* Si4O5N2 on Si(001), Si dangling bond (backed by three Si, a model of the Pb1 centre) near the interface, 1.0 Å into the Si from interface 2, total charge 0, reaction: Si• + H2O → Si-OH + H: LC-ωPBE (remark: one path at one site in one model; the bonds that change differ from those named; the released atom ends up bonded, not free; not checked against measurements) energy of the transition state relative to the neutral dangling bond alone and H2O in the gas 1.35 eV, energy of the final state relative to the neutral dangling bond alone and H2O in the gas 0.84 eV
* •Si≡Si3 defect near the HfSiO₄/Si(001) interface, 0.6 Å into the Si from interface 1, the upper (001) face of Si against HfSiO4, total charge 0, reaction: Si• + H2O → Si-OH + H: r²SCAN+rVV10 (remark: one path at one site in one model; the released atom ends up bonded, not free; an end point may not be fully relaxed; more than one step, with one saddle converged; not checked against measurements) energy of the transition state relative to the neutral dangling bond alone and H2O in the gas 0.34 eV
* O₂Si≡Si• centre near the SiO₂/Si(001) interface, model 2, 0.9 Å into the amorphous SiO2 from interface 1, total charge 0, reaction: Si• + H2O → Si-OH + H: r²SCAN (remark: one path at one site in one model; the bonds that change differ from those named; not checked against measurements) energy of the transition state relative to the neutral dangling bond alone and H2O in the gas 0.25 eV, energy of the final state relative to the neutral dangling bond alone and H2O in the gas -0.29 eV
* Si dangling-bond defect of the Si_2O≡Si type near the interface of Al₂O₃ on Si(001), 0.6 Å into the Si from interface 2, the lower (001) face of Si against Al2O3, total charge 0, reaction: Si• + H2O → Si-OH + H: r²SCAN (remark: one path at one site in one model; a route with other bond changes is lower; the released atom ends up bonded, not free; not checked against measurements) energy of the transition state relative to the neutral dangling bond alone and H2O in the gas 0.47 eV
* a Ga dangling bond (backed by two As and one O) near the interface of Al2O3 on cation-terminated In0.5Ga0.5As(001), 0.5 Å into the In0.5Ga0.5As from interface 2, the lower cation-terminated (001) face of In0.5Ga0.5As against Al2O3, total charge 0, reaction: Ga• + H2O → Ga-OH + H: HISS (remark: one path at one site in one model; the released atom ends up bonded, not free; not checked against measurements) energy of the transition state relative to the neutral dangling bond alone and H2O in the gas 0.65 eV
* As dangling bond (back-bonded to two Ga) near the Al₂O₃/As-terminated GaAs(001) interface, 0.7 Å into the GaAs from interface 1, the upper As-terminated (001) face of GaAs against Al2O3, total charge 0, reaction: among the atoms of As• + H2O, a step that breaks O-H and forms As-H and Al-O: r²SCAN (remark: one path at one site in one model; a more direct path may be much lower; not checked against measurements) energy of the transition state relative to the neutral dangling bond alone and H2O in the gas -0.45 eV